Calculated properties

SiC (space group P63mc), interstitial B at the threading edge (a-type) dislocation, 4H polytype, Burgers vector 1/3⟨11-20⟩, line along [0001], glide plane (1-100), lowest core structure found, one defect per 10.1 Å of line / dielectric-dependent r2SCAN hybrid on r2SCAN geometries (remark: the same calculation in r2SCAN missed its lab check in Si; may not be converged with the cell's size; a better reconstructed core would probably bind less) / dislocation binding energy with the Fermi level at the middle of the band gap, positive if attractive, defect charge +1 in the bulk and 0 at the dislocation core: 9.09 eV